DFT results

A C atom (in C13H17HfO4; bonded to 3 C and Hf) of the adsorbed product of the step O-Hf(MeCp)2(OMe)* + O3 → O-Hf(MeCp)(OMe)(MeCpO3)* (earlier: Hf(MeCp)2Me(OMe) binds at O-H and loses Me as CH4) on (101)-oriented α-cristobalite SiO2 with a single-silanol surface concentration of 4.9 × 10¹⁴ cm⁻² (at a coverage of 0.61/nm²) was studied in PBEsol ΔSCF on r2SCAN+rVV10 geometries (remark: its lab check passed, but had no case like this; the product may have lower forms), where its C 1s binding energy (referenced to the vacuum level of the adsorbate-free surface, calibrated to one measured line) equals 290.62 eV.